DFT-PBEsol run on PdAu6 [R-3m] finished: V/N = 17 Å³/atom
r2SCAN+rVV10 run on LiAuI4 [P21/c] finished: compression modulus = 17 GPa
DFT (r2SCAN) run on hexagonal ScFe6Sn6(0001) surface [P6/mmm] finished: electron work function = 4.7 eV
hybrid DFT (HSE06) run on tetragonal ordered Cd0.5Zn0.5GeP2 [I-4] finished: calculated smallest valence-to-conduction band separation at the same k-point = 1.96 eV, calculated E_g^SOC = 1.85 eV
DFT (r2SCAN) run on monoclinic Mo2P3 [C2/m] finished: formation enthalpy = -0.5 eV atom⁻¹
r2SCAN+rVV10 run on cubic DyBi [Fm-3m] (remark: 4f moments left out) finished: total magnetic moment per atom = 0.0 μ_B/atom
r2SCAN+U run on monoclinic NiAu2GeO4 [P2/m], V_O^0 center finished: net magnetic moment of the vacancy supercell relative to the pristine supercell = 0.00 Bohr magnetons
DFT (r2SCAN) run on Ba4TiN4 [P-1] finished: formation enthalpy = -1.0 eV atom⁻¹
hybrid DFT (HSE06) run on Dy2CdS4 [Fd-3m] (remark: 4f levels left out) finished: calculated smallest valence-to-conduction band separation at the same k-point = 2.03 eV, calculated E_g^SOC = 1.98 eV; vs experimental value: band gap 2.5 eV (spinel, another study gives 1.20 eV), band gap 2.5 eV (spinel)
r2SCAN+rVV10 run on rhombohedral Sr2Hf7O16 [R-3] finished: shear modulus μ = 100 GPa, elastic modulus = 257 GPa
DFT (r2SCAN) run on HT-TiPtGe(210) surface, slab: large finished: ΔE_H* (r2SCAN) = -0.46 eV, ΔE_N* (r2SCAN) = -1.13 eV, r²SCAN adsorption energy difference ΔE_H* − ΔE_N* = 0.668 eV
hybrid DFT (HSE06) run on Cu2ZnSiSe2S2 [C2] finished: calculated smallest valence-to-conduction band separation at the same k-point = 2.06 eV
DFT (r2SCAN) run on tetragonal LiZrSb(110) surface [P4/nmm] finished: surface energy σ = 0.9 J/m^2
the study of a defect (r2SCAN, against HSE06's band edges, with one trapped carrier's self-interaction removed) run on LuTaO4 [P2/c], Lu on Ta's site finished: ΔH_f of the defect at E_F = E_VBM + E_g/2 in its most favorable growth limit = 0.54 eV
r2SCAN+rVV10 run on tetragonal ordered MgTe0.5S0.5 [I-42d] finished: shear modulus μ = 16 GPa, elastic modulus = 44 GPa
hybrid DFT (HSE06) run on triclinic Cu15Cd8TiSn8Te16S16 [P1] finished: calculated E_gap = 0.6 eV